{"compound": "one Rh atom on suspended single-layer h-BN with a double vacancy", "method": "r2SCAN+rVV10", "remark": "not checked against measurements; leaving the opening costs more", "permeation barrier across the sheet, referenced to the landing site [eV]": 0.71}
{"compound": "an isolated pair of neutral Ga and Mo atoms", "system": "lowest electronic state found, head-on collision, by centre-of-mass energy", "method": "scalar-relativistic r2SCAN", "remark": "not checked against measurements", "distance of closest approach r0 at E = 1000 eV [angstrom]": 0.613, "distance of closest approach r0 at E = 3000 eV [angstrom]": 0.4371}
{"compound": "gas-phase reaction Ru(dmpd)2 + Si(NH2)4 → Ru(NHSi(NH2)3)(dmpd) + Hdmpd", "system": "second reactant: a molecular model of an amino group; surface modeled: silicon nitride; Hdmpd: 2,4-dimethyl-1,3-pentadiene, dmpd: 2,4-dimethylpentadienyl", "method": "PW6B95-D3(BJ)//ωB97X-D3(BJ)", "remark": "not checked against measurements; the saddle lies below the separated products", "activation enthalpy at 298 K relative to the separated reactants on the singlet surface [kJ/mol]": 81.9}
{"compound": "reaction Rh(CH2CHCH2)(CO)2(g) + 2 H2O(g) → Rh(s) + 2 CO2(g) + 3/2 C2H2(g) + 3 H2(g)", "method": "optB88-vdW//rev-vdW-DF2", "remark": "this method missed its lab check, putting depositions too far uphill", "reaction energy (electronic) [eV]": 2.95, "reaction Gibbs energy at 200 °C with all gaseous species at partial pressures of 1 bar [eV]": 0.40, "reaction Gibbs energy at 300 °C with all gaseous species at partial pressures of 1 bar [eV]": 0.00, "reaction Gibbs energy at 400 °C with all gaseous species at partial pressures of 1 bar [eV]": -0.41}